Calculations on Mg5Ag4Ga in P4/mmm with r²SCAN yield a states at the Fermi level per eV per atom of its element (Ag 4d) of 0.027, a states at the Fermi level per eV per atom of its element (Ga 4s) of 0.11 and a states at the Fermi level per eV per atom of its element (Ga 4p) of 0.53.